DFT (PBE) predicts that Au2SbAsO8 in C2 (remark: doubtful: the cell and its end members may not have kept one structure) has a mixing energy relative to AuAsO4 and AuSbO4 in the C2/c structure of 44.12 meV per atom.